We ran GGA-PBE on ordered Ga0.5Al0.5As [#21] (-1.5% biaxial strain in the (010) plane) and found that its volume is 23 Å³ per atom.
When Zn2AuMn3 [#65] (+0.8% uniaxial strain along [001]) is calculated with WC, the magnetic moment is 1.6 μB per atom.
When ordered Sn0.5Si0.5O2 [#31] is calculated with GGA-PBEsol, the volume is 10 Å³ per atom.
When Pb2Ca [#194] (-3% biaxial strain in the (0001) plane) is calculated with r²SCAN, the strain normal to the (0001) plane is 8.121 %.